Computed values

According to r2SCAN+U fit to orders, mean field, cubic perovskite strontium manganese trioxide (transition: Néel) has a mean-field Néel temperature by the fit to orders of 239 K.